Simulation summary

amorphous Ga-Zn oxide (Ga:Zn = 1:2), O atom (bonded to 3 Zn; 2.73 Å from the defect) at an O vacancy holding two H (charge +2; as one H on metal and a hydroxyl; the missing O was bonded to 1 Ga and 3 Zn; nearest metals Ga at 1.9 Å, Zn at 1.9 Å, Zn at 2.1 Å, Zn at 2.8 Å and Zn at 3.3 Å); r²SCAN (remark: such values missed their lab check; a learned potential made the glass); oxygen-17 quadrupolar coupling C_Q 4.83 MHz; EFG asymmetry parameter η 0.55
amorphous In-Zn-O with In:Zn = 1:3, O atom (bonded to 2 In and 2 Zn; 2.67 Å from the defect) at an O vacancy (charge +2; the missing O was bonded to 4 In; nearest metals In at 2.2 Å, In at 2.5 Å, In at 2.6 Å, In at 2.6 Å and Zn at 2.9 Å); r²SCAN (remark: such values missed their lab check; a learned potential made the glass); oxygen-17 quadrupolar coupling C_Q 4.11 MHz; EFG asymmetry parameter η 0.64
amorphous InGaZnO_x (In/Ga/Zn molar ratio 1/3/2), O atom (bonded to 1 In and 2 Ga at 1.80 to 2.08 Å), defect-free, quenched sample 4; r²SCAN (remark: such values missed their lab check; a learned potential made the glass); oxygen-17 quadrupolar coupling C_Q 5.00 MHz; EFG asymmetry parameter η 0.34
amorphous In-Ga-Zn oxide (In:Ga:Zn = 1:1:2), O atom (bonded to 1 In, 1 Ga and 1 Zn; 2.80 Å from the defect) at an O vacancy holding one H (charge +1; as H on metal; the missing O was bonded to 2 In and 2 Zn; nearest metals Zn at 1.9 Å, In at 2.1 Å, In at 2.5 Å, Zn at 3.0 Å and Ga at 3.4 Å); r²SCAN (remark: such values missed their lab check; a learned potential made the glass); oxygen-17 quadrupolar coupling C_Q 4.39 MHz; EFG asymmetry parameter η 0.33
amorphous InGaZnO_x (In/Ga/Zn molar ratio 2/1/2), O atom (bonded to 3 In; 3.20 Å from the defect) at interstitial H (charge +1; as a hydroxyl; nearest metals Zn at 2.4 Å, In at 2.5 Å, Ga at 2.5 Å, Ga at 2.5 Å and Zn at 2.6 Å); LAK on r2SCAN geometries (remark: such values missed their lab check; a learned potential made the glass); oxygen-17 quadrupolar coupling C_Q -3.65 MHz
amorphous InGaZnO_x (In/Ga/Zn molar ratio 3/1/1), O atom (bonded to 1 In and 2 Ga; 2.94 Å from the defect) at an O vacancy holding one H (charge +1; as H on metal; the missing O was bonded to 3 In; nearest metals In at 2.0 Å, In at 2.1 Å, In at 2.2 Å, In at 3.2 Å and Ga at 3.6 Å); HSE06 on r2SCAN geometries (remark: such values missed their lab check; a learned potential made the glass); oxygen-17 quadrupolar coupling C_Q 4.47 MHz
amorphous InGaZnO_x (In/Ga/Zn molar ratio 1/1/4), O atom (bonded to 1 Ga and 2 Zn; 3.97 Å from the defect) at an O vacancy holding one H (charge +1; as H on metal; the missing O was bonded to 1 In and 3 Zn; nearest metals Zn at 1.7 Å, Zn at 1.9 Å, In at 2.2 Å, Zn at 2.5 Å and Ga at 3.6 Å); LAK on r2SCAN geometries (remark: such values missed their lab check; a learned potential made the glass); oxygen-17 quadrupolar coupling C_Q 4.93 MHz
amorphous In-Ga-Zn oxide (In:Ga:Zn = 2:1:3), O atom (bonded to 1 In and 3 Zn at 2.00 to 2.14 Å), defect-free, quenched sample 2; LAK on r2SCAN geometries (remark: such values missed their lab check; a learned potential made the glass; the sign means little, as η is near 1); oxygen-17 quadrupolar coupling C_Q -1.80 MHz